Computed values

IrAg2Zn5 in C2/m, neutral N interstitial, 32-atom cell / OFR2 / electronic DOS in a window of about ±0.4 eV centered on the Fermi energy: 0.279 states/eV per atom
hexagonal As₃Sc₅ in P6₃/mcm, neutral scandium vacancy (15-fold site), 48-atom cell / PBEsol / electronic DOS in a window of about ±0.4 eV centered on the Fermi energy: 0.781 states/eV per atom
hexagonal In₂NiY₆ in P6̄2m / LDA / electronic DOS in a window of about ±0.4 eV centered on the Fermi energy: 1.375 states/eV per atom
trigonal Al₄Ca₃Sn₂ in P31m, arsenic at the tin position, 1 in 6 / HSE06 / electronic DOS in a window of about ±0.4 eV centered on the Fermi energy: 0.286 states/eV per atom
tetragonal Al₅Ni₂TaTi₂ in P4/mbm / LDA / electronic DOS in a window of about ±0.4 eV centered on the Fermi energy: 0.641 states/eV per atom
rhombohedral CRhTa₂ in R3̄m / HSE06 / electronic DOS in a window of about ±0.4 eV centered on the Fermi energy: 0.380 states/eV per atom
cubic Al₄CaMg in F4̄3m / HSE06 / electronic DOS in a window of about ±0.4 eV centered on the Fermi energy: 0.449 states/eV per atom
MoVS3Se in P1, Nb substituting for Mo (next to 4 S and 2 Se), 1 in 4 / HSE06+D3(BJ) / electronic DOS in a window of about ±0.4 eV centered on the Fermi energy: 0.145 states/eV per atom / degree of spin polarisation around E_F: -36.60 % / net magnetic moment of the simulation cell (spin only): 4.618 Bohr magnetons / largest on-site spin moment: 1.234 Bohr magnetons